r2SCAN on HSE06 geometries predicts that the (V_Si–Fᵢ) defect complex in 4H-SiC (4H polytype, charge -1, spin 1, on the hexagonal site of Si, about Cs symmetry, nucleus: C with 3 Si at 1.81 to 1.83 Å, with the most spin, mean of 3 alike) has a net spin on the atom (in its Voronoi cell) of 0.526 electrons.
r2SCAN on HSE06 geometries gives Sb_Si in α-quartz SiO₂ (charge 0, spin 1/2, about C1 symmetry, nucleus: Si with 4 O at 1.61 to 1.62 Å, 3.34 Å from the atom with the most spin) a net spin on the atom (in its Voronoi cell) of 0.003 electrons.
DD-PBE0 on HSE06 geometries predicts that Al on Si's site next to Pt on Si's site in diamond cubic Si (space group Fd-3m) (charge 0, spin 1/2, about C1 symmetry, nucleus: Si with 4 Si at 2.34 to 2.35 Å, 6.12 Å from the atom with the most spin, mean of 2 alike) has a net spin on the atom (in its Voronoi cell) of 0.036 electrons.
HSE predicts that F on O's site next to a vacancy of O in monoclinic HfO2 (space group P21/c) (charge -2, spin 1/2, on the O site with 4 Hf at a mean 2.20 Å and the O site with 3 Hf at a mean 2.08 Å, about C1 symmetry, nucleus: Hf with 6 O at 2.06 to 2.27 Å, 3.3 Å from the atom with the most spin) has a net spin on the atom (in its Voronoi cell) of 0.079 electrons, a net p spin on the atom (in its PAW sphere) of 0.001 electrons and a net d spin on the atom (in its PAW sphere) of 0.063 electrons.